First-principles data

amorphous InGaZnO4 with a low mass density of 5.24 g cm⁻³, Ga atom (with a share of the trapped electrons; neighbours O at 1.85, 1.86 and 1.97 Å; nearest metal Ga at 2.67 Å; 1.67 Å from the defect) at an O vacancy (charge 0; the missing O was bonded to 2 Ga and 1 Zn; nearest metals Ga at 1.6 Å, Ga at 1.7 Å, Zn at 2.6 Å, Ga at 3.3 Å and Zn at 3.5 Å) | DFT (r2SCAN) (remark: such values missed their lab check; a learned potential made the glass) | ⁷¹Ga quadrupole coupling constant (C_Q): 9.5 MHz | quadrupolar asymmetry parameter ηQ: 0.27
a-Ga2O3, Ga atom (bonded to 4 O at 1.80 to 1.85 Å) (the lower in coupling of 2 such), defect-free, quenched sample 4 | LAK on r²SCAN geometries (remark: such values missed their lab check; a learned potential made the glass) | ⁷¹Ga quadrupole coupling constant (C_Q): -6.7 MHz